Calculated properties

## K5H4Br [R-3m]
PET-MAD-S 1.6 (machine-learned potential) results
compression modulus: 14 GPa